{"formula": "freestanding anatase-phase (I41/amd) TiO2 nanosheet with (101) faces and 6 cation layers", "case": "2×1 cell, bare, 1 La_Ti + 1 H_i per 39 Å² cell, dopants in the second cation layer", "xc": "LDA on r2SCAN+rVV10 geometries", "remark": "the same calculation in r2SCAN+rVV10 missed its lab check", "La segregation energy with respect to the middle of the slab (negative values favour segregation) [eV per La]": -0.123}
{"formula": "a free-standing (011) film of 8 cation layers cut from polar orthorhombic (Pca21) Hf0.5Zr0.5O2", "case": "polar axis c, Hf and Zr in alternate planes, 1×2 cell, with 3 × (OH⁻ added on the positive face and H⁺ added on the negative face) per 75 Å² cell", "xc": "r2SCAN+rVV10", "remark": "not checked against measurements; it may have no barrier to the lower form; only metastable", "average bond length in cation layer 1 from the positive polar surface [Å]": 2.079, "average bond length in cation layer 2 from the positive polar surface [Å]": 2.143, "average bond length in cation layer 3 from the positive polar surface [Å]": 2.140, "average bond length in cation layer 4 from the positive polar surface [Å]": 2.150, "average bond length in cation layer 5 from the positive polar surface [Å]": 2.155, "average bond length in cation layer 6 from the positive polar surface [Å]": 2.144}
{"formula": "AlN, layered hexagonal, buckling suppressed by constraint, cation-site dopants Be (4.17%) and Ti (4.17%)", "case": "relaxed lattice parameters and positions (zero stress), one Al44Be2Ti2N48 SQS, no configurational averaging", "xc": "DFT (LDA)", "remark": "not checked against measurements", "a-axis lattice parameter [Å]": 3.268, "c-axis lattice constant [Å]": 4.118}
{"formula": "m-zirconium oxide", "case": "yttrium–vacancy defect pair (Y_Zr–V_O), charge 0, spin 1/2, on the O site with 3 Zr at a mean 2.09 Å, about C1 symmetry, nucleus: O with 2 Zr at 2.03 to 2.07 Å and 1 Y at 2.24 Å, 3.67 Å from the atom with the most spin", "xc": "DFT-HSE06", "p-projected spin magnetization within the atom's PAW sphere [electrons]": 0.008}
{"formula": "amorphous SiO2 with one OH group to six Si (modelled as Si36O75H6)", "case": "reaction Si-OH + HBr → Si-Br + H2O of one molecule with one Si-OH bond, at one 1.61 Å bond picked as typical, with the attacked Si bonded to 4 O, and the leaving O to 1 H and 1 Si at an angle of 121° to the bond", "xc": "r2SCAN+rVV10", "remark": "this method missed its lab check on reaction energies; the glass is a bond-switching model; includes a lasting rearrangement of the glass", "ΔE_rxn (vs. free molecule + empty glass, by-product removed to the gas phase, negative = favourable) [eV]": 0.68}
{"formula": "amorphous In-Zn oxide (In:Zn = 1:5)", "case": "O atom (neighbours Zn at 1.98 Å (which has 4 O), Zn at 2.01 Å (4 O), Zn at 2.02 Å (4 O), Zn at 2.14 Å (4 O), Zn at 2.24 Å (4 O); 2.37 Å from the defect) at an O vacancy (charge +2; the missing O was bonded to 4 Zn; nearest metals Zn at 1.7 Å, Zn at 2.4 Å, Zn at 2.7 Å, Zn at 2.9 Å and In at 3.1 Å)", "xc": "LAK on r2SCAN geometries", "remark": "such values missed their lab check; a learned potential made the glass; includes a lasting rearrangement of the glass", "¹⁷O C_Q [MHz]": 1.47, "EFG asymmetry parameter η": 0.80}
{"formula": "amorphous In-Ga-Zn oxide (In:Ga:Zn = 3:1:2)", "case": "O atom (neighbours Ga at 1.92 Å (which has 5 O), Zn at 2.07 Å (4 O), In at 2.12 Å (4 O), Zn at 2.25 Å (5 O); 3.31 Å from the defect) at an O vacancy (charge 0; the missing O was bonded to 3 In; nearest metals In at 1.9 Å, In at 1.9 Å, In at 2.3 Å, Zn at 3.5 Å and Zn at 3.5 Å)", "xc": "r2SCAN with half a core hole", "remark": "such values missed their lab check; a learned potential made the glass", "O K-edge absorption onset shift relative to the same atom without the defect [eV]": -0.75, "O K-edge NEXAFS centroid shift referenced to the same atom without the defect [eV]": -0.02}
{"formula": "gaseous InH(OH2)", "case": "name: aquahydridoindium", "xc": "binary-encounter-Bethe (BEB) theory on G0W0 levels//ωB97X-D3(BJ)", "remark": "not checked against measurements", "⟨σ_ion v⟩ for Maxwellian electrons at kT_e = 2 eV [m³/s]": 8.6e-16, "⟨σ_ion v⟩ for Maxwellian electrons at kT_e = 3 eV [m³/s]": 4.3e-15, "⟨σ_ion v⟩ for Maxwellian electrons at kT_e = 5 eV [m³/s]": 1.8e-14, "⟨σ_ion v⟩ for Maxwellian electrons at kT_e = 10 eV [m³/s]": 7e-14}
{"formula": "α-aluminium oxide", "case": "nitrogen–zinc defect pair (N_O–Zn_Al), net charge 0, spin quantum number 1, approx. C1 local symmetry", "xc": "r2SCAN on HSE06 geometries", "combined contribution of all aluminum atoms to the net spin magnetisation [electrons]": 0.02, "combined contribution of all nitrogen atoms to the net spin magnetisation [electrons]": 1.48, "combined contribution of all oxygen atoms to the net spin magnetisation [electrons]": 0.45, "combined contribution of all zinc atoms to the net spin magnetisation [electrons]": 0.05}
{"formula": "alpha-quartz GeO2", "sg": "P3121", "case": "vacancy of Ge next to interstitial H, charge -1, C1 symmetry, atom: the defect's H, with 1 O as neighbours", "xc": "DFT-r2SCAN", "Einstein frequency along the stiffest axis (all other atoms fixed) [cm-1]": 2720, "single-atom vibrational frequency along the axis of intermediate stiffness with all other atoms frozen [cm-1]": 1186, "Einstein wavenumber along the softest principal axis (all other atoms fixed) [cm-1]": 875}
{"formula": "on-surface decomposition of Mo(N(CH3)2)4* to Mo(N(CH3)2)3* and N(CH3)2* on Mo(110) with an Zn coverage of 14.3 per nm²", "case": "cell cross-section 1.75 nm^2", "xc": "rev-vdW-DF2", "remark": "this method missed its lab check on clean surfaces' barriers; DFT didn't follow the whole path", "activation barrier relative to the adsorbed reactant [eV]": 0.94, "transition-state energy relative to the gas-phase reactant [eV]": -0.03}
{"formula": "am-In2O3", "case": "O atom (bonded to 4 In; 2.74 Å from the defect) at interstitial H (charge -1; as H on metal; nearest metals In at 1.8 Å, In at 2.0 Å, In at 3.1 Å, In at 3.2 Å and In at 3.2 Å)", "xc": "LAK on r2SCAN geometries", "remark": "such values missed their lab check; a learned potential made the glass; usually not the lowest form at this charge", "¹⁷O C_Q [MHz]": 2.59}
{"formula": "scission of SiH3CH3* into CH3* and SiH3* on Si-terminated MoSi2 (112) in its tetragonal form, precovered with 5.6 I atoms per nm²", "case": "cell cross-section 1.24 nm^2", "xc": "optB88-vdW//rev-vdW-DF2", "remark": "the same calculation in rev-vdW-DF2 missed its lab check on clean surfaces' barriers; the barrier may be far too high, as the path may not begin at the reactant's lowest pose; the surface itself rearranges; the layer rearranges into a higher form than its reference, and a lower one may exist; the search may have missed a lower arrangement of the layer", "transition-state energy relative to the gas-phase reactant [eV]": 2.00}
{"formula": "SiO2(101) (α-cristobalite, 4.9 single silanols/nm²)", "case": "band of the antisymmetric deformation of CH3 bonded to Si (6 modes per cell) at the reacting site before the step O-SiMe3* + AlMe3 → O-AlMe2* + SiMe4 (earlier: SiMe3(NMe2) binds at O-H and loses NMe2 as HNMe2), supercell cross-section 1.6 nm²", "xc": "r2SCAN+rVV10", "remark": "not checked against measurements", "surface-normal component of the infrared intensity per cell [km/mol]": 9.4}
{"formula": "amorphous In-Ga-Zn oxide (In:Ga:Zn = 10:1:1)", "case": "O atom (bonded to 3 In; 1.73 Å from the defect) at interstitial H (charge -1; as a hydroxyl; nearest metals In at 2.7 Å, In at 2.8 Å, In at 2.8 Å, In at 3.0 Å and In at 3.0 Å)", "xc": "HSE06 on r2SCAN geometries", "remark": "such values missed their lab check; a learned potential made the glass; metals trap two of the electrons, and in HSE06 such forms are almost never as stable as charge +1; includes a lasting rearrangement of the glass", "¹⁷O C_Q [MHz]": 3.43}
{"formula": "amorphous InGaZnO4 quenched at 3 K/ps", "case": "Ga atom (bonded to 4 O; 3.28 Å from the defect) at an O vacancy holding one H (charge -1; as H on metal; the missing O was bonded to 2 In and 1 Zn; nearest metals In at 1.8 Å, In at 1.9 Å, Zn at 2.2 Å, Ga at 3.3 Å and Zn at 3.5 Å)", "xc": "LAK on r2SCAN geometries", "remark": "such values missed their lab check; a learned potential made the glass; it may ionize in a larger cell; metals trap two of the electrons, and in HSE06 such forms are almost never as stable as charge +1", "C_Q(⁷¹Ga) [MHz]": -11.1}